Computed values

Bi4Se3S3 (Pmc21) by r2SCAN and r2SCAN+rVV10 → ε(0) 70.7